{"formula": "hexagonal ZrSiC2", "sg": "P6_3mc", "xc": "PBEsol", "density [g/cm³]": 4.508, "mean distance to the nearest neighbour [Å]": 1.951, "lattice constant a [Å]": 3.355, "lattice constant c [Å]": 10.83, "mean distance from the Zr site to its 4 nearest neighbours [Å]": 2.135}
{"formula": "trigonal SiC", "sg": "P3m1", "xc": "r2SCAN", "density [g/cm³]": 3.224, "mean distance to the nearest neighbour [Å]": 1.884, "lattice constant a [Å]": 3.077, "lattice constant c [Å]": 12.59, "shortest distance from Si to another atom [Å]": 1.884, "experiment": "SiC (hexagonal or cubic): density = 3.217 g/cm³"}
{"formula": "trigonal PdAgNiIn", "sg": "P3m1", "xc": "PBE", "density [g/cm³]": 9.665, "mean distance to the nearest neighbour [Å]": 2.684, "lattice constant a [Å]": 3.014, "lattice constant c [Å]": 8.467, "mean distance from the Ni site to its 12 nearest neighbours [Å]": 2.840}
{"formula": "fluorite-type Al2Cu", "sg": "Fm-3m", "case": "under biaxial strain of +3% in the (001) plane", "xc": "PBEsol", "density [g/cm³]": 3.995, "mean distance to the nearest neighbour [Å]": 2.514, "shortest distance from Al to its first shell of neighbours [Å]": 2.514, "longest distance from Al to its first shell of neighbours [Å]": 2.514, "strain normal to the (001) plane [%]": -2.076, "experiment": "unstrained Al2Cu (θ, tetragonal, I4/mcm): density = 4.34 g/cm³"}
{"formula": "β-AlNi", "xc": "PBEsol", "density [g/cm³]": 6.070, "mean distance to the nearest neighbour [Å]": 2.478, "lattice constant a [Å]": 2.862, "mean distance from the Ni site to its 8 nearest neighbours [Å]": 2.478, "experiment": "density = 5.9 g/cm³ (298 K), a = 2.89 Å (CsCl type, phase in Cr-NiAl eutectic)"}
{"formula": "tetragonal TiZr2O6", "sg": "I4/mmm", "xc": "PBEsol", "density [g/cm³]": 5.855, "mean distance to the nearest neighbour [Å]": 2.145, "lattice constant a [Å]": 3.519, "lattice constant c [Å]": 14.95, "mean distance from the Ti site to its 8 nearest neighbours [Å]": 2.122}
{"formula": "tetragonal Ba2AlTaO6", "sg": "P4/mmm", "xc": "PBEsol", "density [g/cm³]": 7.519, "mean distance to the nearest neighbour [Å]": 2.130, "lattice constant a [Å]": 3.997, "lattice constant c [Å]": 7.997, "mean distance from the Ba site to its 12 nearest neighbours [Å]": 2.832}
{"formula": "Hf2CoPd2Si4", "sg": "Imm2", "xc": "PBE", "density [g/cm³]": 8.055, "mean distance to the nearest neighbour [Å]": 2.442, "lattice constant a [Å]": 3.841, "lattice constant b [Å]": 6.778, "lattice constant c [Å]": 11.73, "mean distance from the Pd site to its first shell of neighbours [Å]": 2.675}